Within r2SCAN on HSE06 geometries, a nearest-neighbor S_O–Si_Hf pair in monoclinic hafnium oxide (q = -1, S = 1/2, 4-fold coordinated O site with a mean Hf–O distance of 2.20 Å, approximate C1 symmetry) (remark: this charge is never the stable one) is found to have a total spin population on the Hf atoms of 0.20 electrons, a total spin population on the O atoms of 0.28 electrons, a total spin population on the S atoms of 0.14 electrons and a total spin population on the Si atoms of 0.39 electrons.